DFT results

Calculations on a neutral arsenic-site vacancy (V(As)) (9-fold site) in hexagonal HfCo6As4 (P-6m2, #187) (vs. pure elements, 33 atoms/cell) with PBEsol yield a formation energy of 3.3 eV.
Calculations on RuCuZn2 (Fm-3m) with PET-OMat-S (machine-learned potential) yield a modulus of rigidity (Hill average) of 47.80 GPa, a polycrystalline Young's modulus (Hill) of 129.6 GPa, an elastic constant C11 of 172.9 GPa, an elastic constant C12 of 138.4 GPa, an elastic constant C44 of 91.73 GPa and a Poisson's ratio from the Hill-averaged bulk and shear moduli of 0.356.